First-principles data

When vanadium monosulfide (VS) (P-6m2) is calculated with HSE, the D(E) averaged from about 0.4 eV below to about 0.4 eV above EF is 0.513 states/eV per atom.
We ran GGA-PBEsol on CoNi5 (1 1 0) (P4/mmm) (5.2 Å thick film) and found that its magnetic moment is 0.91 Bohr magnetons per atom.
We ran GGA-PBEsol on a substitutional Ga impurity at the Cd site (site 3 of 3) in Cd6CuInO8 (P-42m) (on 1 of 12 sublattice sites) and found that its energy of substitution is -2.18 eV.
When the (100) surface of RhNi3 (I4/mmm) (5.3 Å film) is calculated with GGA-PBEsol, the workfunction is 5.00 eV.
When CoFe12NiPt2 (I4/mmm) is calculated with EAM (force field), the bulk modulus B is 201 GPa.
When a substitutional Ir impurity at the Rh site in Co2RhSc4Zn (R-3m) (on 1 of 4 sublattice sites) is calculated with r²SCAN, the unit cell dimension a is 4.540 Å, the c-axis lattice parameter is 22.38 Å, the mean distance between the dopant and its 8 nearest neighbours is 2.755 Å and the per-atom volume change ΔV/V0 is 0.072 %.
We ran r²SCAN on LaOPZn (1 0 1) (P4/nmm) (7.3 Å thick film) and found that its E_surf is 0.87 J m-2.
We ran GGA-PBEsol on Al4As3GaP2 (Imm2) and found that its lowest zone-center optical phonon frequency (negative if imaginary) is 68.53 cm⁻¹, its direction-averaged optical dielectric constant is 9.644 and its zero-frequency electronic refractive index (directional average) is 3.106.
When AlGaMn (Amm2) is calculated with r²SCAN (remark: doubtful), the bulk modulus B is 95 GPa.
When the (100) surface of Cs2MgI4 (I4/mmm) (5.8 Å film) is calculated with HSE, the electron affinity χ is 1.96 eV.
When the (11-20) surface of BaRhBiO6 (P312) (8.1 Å film) is calculated with HSE, the magnetic moment is 0.07 Bohr magnetons per atom.
We ran HSE on Ag2CdSeSiTe3 (0 1 0) (Cm) (17.5 Å thick film) and found that its electron affinity χ is 4.28 eV.
When As4CdGeIn2 (I-42m) is calculated with HSE, the calculated largest gap near EF is 0.394 eV and the calculated energy separation between the highest filled and lowest empty states is 0.394 eV.
We ran r²SCAN on CGa6Nb10 (P-31m) and found that its unit cell dimension a is 7.742 Å and its c-axis lattice parameter is 5.272 Å.
We ran mBEEF on a neutral Ni vacancy in TiPdNiAl (F-43m) (32-atom cell) and found that its D(E) averaged from about 0.4 eV below to about 0.4 eV above EF is 0.716 states/eV per atom.
We ran HSE on In substituting for Al (4-fold site) in Ca2Al2O5 (Ima2) (1 in 8) and found that its calculated largest gap near EF is 4.397 eV and its calculated energy separation between the highest filled and lowest empty states is 4.397 eV.
When a substitutional vanadium impurity at the Cr site in AlB2Cr2 MAB phase (x_V = 25%) is calculated with TPSS, the D(E) averaged from about 0.4 eV below to about 0.4 eV above EF is 0.675 states/eV per atom.
When C4Nb2Ti3 (0 0 1) (C2/m) (6.5 Å thick film) is calculated with HSE, the calculated energy gap is 0.00 eV.
Experimentally, undoped As2Se3 (amorphous) has an optical gap of 1.7 eV (optical absorption edge). We ran r²SCAN on a substitutional Te impurity at the As site (6-fold site) in arsenic(III) selenide (As2Se3) (C2/m) (on 1 of 12 sublattice sites) and found that its calculated largest gap near EF is 0.592 eV and its calculated energy separation between the highest filled and lowest empty states is 0.000 eV.
When an isolated sheet of FeMnS2 (P-4m2) (1-layer) is calculated with HSE06+D3(BJ), the magnetic moment is 1.75 Bohr magnetons per atom.
We ran r2SCAN+rVV10 on NaMnCl3 (R-3) (remark: doubtful) and found that its electron band mass is 5.18 m₀.
When a neutral Zr antisite on the Fe site in FeScZr2 (P4mm) (32 atoms per supercell) is calculated with HSE, the D(E) averaged from about 0.4 eV below to about 0.4 eV above EF is 0.720 states/eV per atom, the degree of spin polarisation around EF is -1.13 %, the cell spin magnetic moment is 6.361 μ_B and the maximum spin magnetic moment on a single atom is 2.669 μ_B.
We ran r²SCAN on Au6Ca2Sb (10-10) (P-3m1) (22.0 Å thick film) and found that its E_surf is 0.85 J m-2.
When a substitutional La impurity at the Sc site in C3Sc4 (I-43d) (on 1 of 16 sublattice sites) is calculated with HSE (remark: doubtful: it includes the strain energy of another functional's geometry), the energy of substitution is 2.32 eV.
We ran r2SCAN+rVV10 on AlNi4 (0 0 1) (I4/m) (5.3 Å thick film) and found that its workfunction is 4.93 eV.
When a (100) surface slab of Ni3Pt4W2 (slab thickness of about 8 Å, surface indexed in the ordered cell) is calculated with GGA-PBEsol, the calculated energy gap is 0.00 eV.
When a neutral Zr antisite on the Co site in AuCo2Zr3 (P4/mmm) (24 atoms per supercell) is calculated with PBEsol+DMFT, the long-time d-shell moment in the paramagnet (maximum over sites) is 0.450 μ_B and the largest instantaneous d-electron local moment is 1.496 μ_B.
When a substitutional Ni impurity at the Nb site in 1T-niobium diselenide (on 1 of 9 sublattice sites) is calculated with rVV10, the D(E) averaged from about 0.4 eV below to about 0.4 eV above EF is 0.568 states/eV per atom.
When a neutral Pd-on-Ca antisite in Ca2Pd3AuSi4 (P-4m2) (30-atom cell, from the pure elements) is calculated with GGA-PBEsol, the formation energy is 2.43 eV.
When AlBa2LiS4 (P21/m) is calculated with PET-OMat-S (machine-learned potential), the bulk modulus B is 42 GPa.
We ran GGA-PBEsol on a neutral interstitial N atom in Mg2Ni3Si Laves phase (24-atom cell, chemical potentials of the pure elements) and found that its formation energy is 1.09 eV.
When Se substituting for Te (site 1 of 7) in Bi3Sb3S2Te7 (P1) (1 in 14) is calculated with mBEEF, the calculated largest gap near EF is 0.546 eV and the calculated energy separation between the highest filled and lowest empty states is 0.546 eV.